{"formula": "TaSi2", "sg": "P6_222, No. 180", "case": "free-standing [0001] NW (diameter 0.87 nm), 27 atoms per repeat, as Ta9Si18, 300 K, current along the wire, by projection on atomic spheres", "xc": "DFT-r2SCAN", "remark": "partly reconstructed from the ideal cut; magnetic here, unlike the bulk, perhaps spuriously", "share of the ballistic conductance (on the undercoordinated atoms) [%]": 87.0}
{"formula": "CoAl", "sg": "Pm-3m, No. 221", "case": "free-standing (111) slab, 0.73 nm thick,, 9 atomic layers, both faces Al-terminated, 300 K, current along [10-1], by projection on atomic spheres", "xc": "DFT-PBEsol", "share of the ballistic conductance (layer 5 from the top, Al) [%]": 0.8}
{"formula": "TaC", "sg": "Fm-3m, No. 225", "case": "free-standing [100] NW (diameter 0.76 nm), 18 atoms per repeat, as Ta9C9, 300 K, current along the wire, by projection on atomic spheres", "xc": "DFT-r2SCAN", "share of the ballistic conductance (on the undercoordinated atoms) [%]": 87.0}
{"formula": "Nb3Al", "sg": "Pm-3n, No. 223", "case": "free-standing [111] NW (diameter 0.77 nm), 24 atoms per repeat, as Al6Nb18, 300 K, current along the wire, by projection on atomic spheres", "xc": "DFT-r2SCAN", "remark": "magnetic here, unlike the bulk, perhaps spuriously; functionals differ widely on its moments", "share of the ballistic conductance (on the undercoordinated atoms) [%]": 95.0}
{"formula": "MoP", "sg": "P-6m2, No. 187", "case": "free-standing (0001) slab, 1.75 nm thick,, 11 atomic layers, both faces P-terminated, 300 K, current along [11-20], by projection on atomic spheres", "xc": "DFT-r2SCAN", "share of the ballistic conductance (layer 5 from the top, P) [%]": 0.5}
{"formula": "PtAl2", "sg": "Fm-3m, No. 225", "case": "free-standing [110] NW (diameter 1.46 nm), 41 atoms per repeat, as Al27Pt14, 300 K, current along the wire, by projection on atomic spheres", "xc": "DFT-r2SCAN", "share of the ballistic conductance (on the undercoordinated atoms) [%]": 62.0}
{"formula": "IrSi", "sg": "Pnma, No. 62", "case": "free-standing [010] NW (diameter 1.33 nm), 32 atoms per repeat, as Ir16Si16, 300 K, current along the wire, by projection on atomic spheres", "xc": "DFT-r2SCAN", "share of the ballistic conductance (on the undercoordinated atoms) [%]": 66.0}
{"formula": "Ti", "sg": "P63/mmc", "case": "free-standing 2.32 nm thick (0001) film, 10 atomic layers, 300 K, current along [11-20], by projection on atomic spheres", "xc": "DFT-r2SCAN", "remark": "magnetic here, unlike the bulk, perhaps spuriously; functionals differ widely on its moments", "share of the ballistic conductance (layer 1 from the top) [%]": 9.7, "share of the ballistic conductance (layer 2 from the top) [%]": 9.2, "share of the ballistic conductance (layer 3 from the top) [%]": 10.4, "share of the ballistic conductance (layer 4 from the top) [%]": 9.7, "share of the ballistic conductance (layer 5 from the top) [%]": 10.9}
{"formula": "Mo", "sg": "Im-3m, No. 229", "case": "free-standing (110) slab, 4.91 nm thick,, 22 atomic layers, 300 K, current along [1-1-1], by projection on atomic spheres", "xc": "DFT-r2SCAN", "share of the ballistic conductance (layer 19 from the top) [%]": 4.2, "share of the ballistic conductance (layer 20 from the top) [%]": 4.2, "share of the ballistic conductance (layer 21 from the top) [%]": 3.9, "share of the ballistic conductance (layer 22 from the top) [%]": 7.2}
{"formula": "Os", "sg": "P6_3/mmc, No. 194", "case": "free-standing (0001) slab, 0.65 nm thick,, 3 atomic layers, with 7.7 F atoms/nm² adsorbed in an ordered layer on the top face, 300 K, current along [11-20], by projection on atomic spheres", "xc": "DFT-r2SCAN", "share of the ballistic conductance (on the adsorbed F) [%]": 2.7, "share of the ballistic conductance (layer 1 from the top) [%]": 43.4, "share of the ballistic conductance (layer 2 from the top) [%]": 15.3, "share of the ballistic conductance (layer 3 from the top) [%]": 38.6}
{"formula": "NiSi", "sg": "Pnma, No. 62", "case": "free-standing (100) slab, 1.28 nm thick,, 20 atomic layers, both faces Si-terminated and cut 0.87 Å above the next Ni layer, with 5.4 F atoms/nm² adsorbed in an ordered layer on the top face, 300 K, current along [010], by projection on atomic spheres", "xc": "DFT-r2SCAN", "share of the ballistic conductance (on the adsorbed F) [%]": 0.5, "share of the ballistic conductance (layer 1 from the top, Si) [%]": 1.8, "share of the ballistic conductance (layer 2 from the top, Ni) [%]": 12.7, "share of the ballistic conductance (layer 3 from the top, Ni) [%]": 7.2, "share of the ballistic conductance (layer 4 from the top, Si) [%]": 1.8, "share of the ballistic conductance (layer 5 from the top, Si) [%]": 2.1}
{"formula": "CuAl2", "sg": "I4/mcm, No. 140", "case": "free-standing (110) slab, 3.11 nm thick,, 29 atomic layers, both faces Al-terminated and cut 1.35 Å above the next Al layer, with 4.9 N atoms/nm² adsorbed in an ordered layer on the top face, 300 K, current along [001], by projection on atomic spheres", "xc": "DFT-r2SCAN", "share of the ballistic conductance (layer 24 from the top, Al) [%]": 1.7, "share of the ballistic conductance (layer 25 from the top, Al) [%]": 3.2, "share of the ballistic conductance (layer 26 from the top, Al) [%]": 1.3, "share of the ballistic conductance (layer 27 from the top, Cu) [%]": 7.5, "share of the ballistic conductance (layer 28 from the top, Al) [%]": 1.2, "share of the ballistic conductance (layer 29 from the top, Al) [%]": 3.0}
{"formula": "Al3Ir", "sg": "P63/mmc", "case": "free-standing 0.83 nm thick (10-10) film, 7 atomic layers, both faces Al-terminated, 300 K, current along [1-210], by projection on atomic spheres", "xc": "DFT-r2SCAN", "share of the ballistic conductance (layer 7 from the top, Al) [%]": 8.0}
{"formula": "TiAl", "sg": "P4/mmm, No. 123", "case": "free-standing (111) slab, 3.01 nm thick,, indices of the four-atom cell, 13 atomic layers, 300 K, current along [1-10], by projection on atomic spheres", "xc": "DFT-r2SCAN", "remark": "magnetic here, unlike the bulk, perhaps spuriously; functionals differ widely on its moments", "share of the ballistic conductance (layer 7 from the top, Al/Ti) [%]": 8.7}
{"formula": "Os2Al3", "sg": "I4/mmm, No. 139", "case": "free-standing (110) slab, 0.88 nm thick,, 4 atomic layers, 300 K, current along [1-10], by projection on atomic spheres", "xc": "DFT-r2SCAN", "share of the ballistic conductance (layer 1 from the top, Al/Os) [%]": 34.0, "share of the ballistic conductance (layer 2 from the top, Al/Os) [%]": 16.0}
{"formula": "OsSi", "sg": "Pm-3m", "case": "free-standing 0.97 nm diameter [110] nanowire, 24 atoms per repeat, as Os12Si12, 300 K, current along the wire, by projection on atomic spheres", "xc": "DFT-r2SCAN", "share of the ballistic conductance (on the undercoordinated atoms) [%]": 90.0}
{"formula": "HfSi2", "sg": "Cmcm, No. 63", "case": "free-standing (110) slab, 0.83 nm thick,, 14 atomic layers, both faces Si-terminated and cut 0.38 Å above the next Si layer, 300 K, current along [001], by projection on atomic spheres", "xc": "DFT-r2SCAN", "share of the ballistic conductance (layer 1 from the top, Si) [%]": 7.4, "share of the ballistic conductance (layer 2 from the top, Si) [%]": 5.7, "share of the ballistic conductance (layer 3 from the top, Si) [%]": 7.3, "share of the ballistic conductance (layer 4 from the top, Hf) [%]": 12.6, "share of the ballistic conductance (layer 5 from the top, Hf) [%]": 11.9, "share of the ballistic conductance (layer 6 from the top, Si) [%]": 3.5}
{"formula": "Re", "sg": "P6_3/mmc, No. 194", "case": "free-standing (10-11) slab, 2.95 nm thick,, 28 atomic layers, both faces Re-terminated and cut 0.35 Å above the next layer, 300 K, current along [1-210], by projection on atomic spheres", "xc": "DFT-r2SCAN", "share of the ballistic conductance (layer 13 from the top) [%]": 3.2, "share of the ballistic conductance (layer 14 from the top) [%]": 3.1}
{"formula": "TiN", "sg": "Fm-3m, No. 225", "case": "free-standing (100) slab, 1.06 nm thick,, 5 atomic layers, with 5.6 N atoms/nm² adsorbed in an ordered layer on the top face, 300 K, current along [011], by projection on atomic spheres", "xc": "DFT-r2SCAN", "remark": "the adsorbed layer is unstable against desorbing as molecules", "share of the ballistic conductance (on the adsorbed N) [%]": 0.8, "share of the ballistic conductance (layer 1 from the top, Ti/N) [%]": 13.1, "share of the ballistic conductance (layer 2 from the top, Ti/N) [%]": 20.8, "share of the ballistic conductance (layer 3 from the top, Ti/N) [%]": 21.2, "share of the ballistic conductance (layer 4 from the top, Ti/N) [%]": 23.4, "share of the ballistic conductance (layer 5 from the top, Ti/N) [%]": 20.7}
{"formula": "Ru", "sg": "P6_3/mmc, No. 194", "case": "free-standing (10-10) slab, 1.17 nm thick,, 10 atomic layers, both faces Ru-terminated and cut 0.78 Å above the next layer, with 8.7 Cl atoms/nm² adsorbed in an ordered layer on the top face, 300 K, current along [1-210], by projection on atomic spheres", "xc": "DFT-r2SCAN", "remark": "magnetic here, unlike the bulk, perhaps spuriously; functionals differ widely on its moments; the adsorbed atoms are so close that they probably repel and overlap", "share of the ballistic conductance (on the adsorbed Cl) [%]": 1.8, "share of the ballistic conductance (layer 1 from the top) [%]": 13.8, "share of the ballistic conductance (layer 2 from the top) [%]": 12.7, "share of the ballistic conductance (layer 3 from the top) [%]": 7.9, "share of the ballistic conductance (layer 4 from the top) [%]": 7.7, "share of the ballistic conductance (layer 5 from the top) [%]": 9.0}
{"formula": "TiSi2", "sg": "Fddd, No. 70", "case": "free-standing (010) slab, 1.24 nm thick,, with a the shortest axis and c the longest, 18 atomic layers, both faces Si-terminated and cut 0.72 Å above the next Ti layer, with 4.9 O atoms/nm² adsorbed in an ordered layer on the top face, 300 K, current along [100], by projection on atomic spheres", "xc": "DFT-r2SCAN", "share of the ballistic conductance (on the adsorbed O) [%]": 1.5, "share of the ballistic conductance (layer 1 from the top, Si) [%]": 1.5, "share of the ballistic conductance (layer 2 from the top, Ti) [%]": 11.9, "share of the ballistic conductance (layer 3 from the top, Si) [%]": 0.9, "share of the ballistic conductance (layer 4 from the top, Si) [%]": 1.7, "share of the ballistic conductance (layer 5 from the top, Ti) [%]": 13.1}
{"formula": "NbP", "sg": "I41md", "case": "free-standing 1.84 nm thick (100) film, 11 atomic layers, 300 K, current along [010], by projection on atomic spheres", "xc": "DFT-r2SCAN", "remark": "magnetic here, unlike the bulk, perhaps spuriously; functionals differ widely on its moments; very sensitive to the Fermi level", "share of the ballistic conductance (layer 1 from the top, Nb/P) [%]": 17.4, "share of the ballistic conductance (layer 2 from the top, Nb/P) [%]": 10.1, "share of the ballistic conductance (layer 3 from the top, Nb/P) [%]": 9.2, "share of the ballistic conductance (layer 4 from the top, Nb/P) [%]": 5.2, "share of the ballistic conductance (layer 5 from the top, Nb/P) [%]": 5.9, "share of the ballistic conductance (layer 6 from the top, Nb/P) [%]": 4.4}
{"formula": "NbAs", "sg": "I4_1md, No. 109", "case": "free-standing (001) slab, 4.12 nm thick,, 28 atomic layers, unlike faces with the top one Nb-terminated, 300 K, current along the more conductive in-plane <100> axis, by projection on atomic spheres", "xc": "DFT-r2SCAN", "remark": "magnetic here, unlike the bulk, perhaps spuriously; very sensitive to the Fermi level", "share of the ballistic conductance (layer 25 from the top, Nb) [%]": 6.5, "share of the ballistic conductance (layer 26 from the top, As) [%]": 1.5, "share of the ballistic conductance (layer 27 from the top, Nb) [%]": 8.6, "share of the ballistic conductance (layer 28 from the top, As) [%]": 7.9}
{"formula": "Pt2Al3", "sg": "P-3m1, No. 164", "case": "free-standing (10-10) slab, 0.8 nm thick,, 7 atomic layers, both faces Al-terminated, 300 K, current along [1-210], by projection on atomic spheres", "xc": "DFT-r2SCAN", "share of the ballistic conductance (layer 1 from the top, Al) [%]": 5.7, "share of the ballistic conductance (layer 2 from the top, Al/Pt) [%]": 21.5, "share of the ballistic conductance (layer 3 from the top, Al/Pt) [%]": 21.7, "share of the ballistic conductance (layer 4 from the top, Al) [%]": 2.2}
{"formula": "Ni2Al3", "sg": "P-3m1, No. 164", "case": "free-standing (10-10) slab, 1.8 nm thick,, 16 atomic layers, both faces Al-terminated, 300 K, current along [1-210], by projection on atomic spheres", "xc": "DFT-r2SCAN", "share of the ballistic conductance (layer 1 from the top, Al) [%]": 1.3, "share of the ballistic conductance (layer 2 from the top, Al/Ni) [%]": 7.4, "share of the ballistic conductance (layer 3 from the top, Al/Ni) [%]": 8.9, "share of the ballistic conductance (layer 4 from the top, Al) [%]": 0.8, "share of the ballistic conductance (layer 5 from the top, Al/Ni) [%]": 10.2, "share of the ballistic conductance (layer 6 from the top, Al/Ni) [%]": 10.5}
{"formula": "CoSi", "sg": "P2_13, No. 198", "case": "free-standing (110) slab, 1.86 nm thick,, 36 atomic layers, both faces Si-terminated and cut 0.58 Å above the next Co/Si layer, 300 K, current along [001], by projection on atomic spheres", "xc": "DFT-r2SCAN", "remark": "magnetic here, unlike the bulk, perhaps spuriously; functionals differ widely on its moments", "share of the ballistic conductance (layer 19 from the top, Si) [%]": 0.1, "share of the ballistic conductance (layer 20 from the top, Co/Si) [%]": 2.7, "share of the ballistic conductance (layer 21 from the top, Co) [%]": 2.4, "share of the ballistic conductance (layer 22 from the top, Co) [%]": 2.3, "share of the ballistic conductance (layer 23 from the top, Co/Si) [%]": 2.8, "share of the ballistic conductance (layer 24 from the top, Si) [%]": 0.2}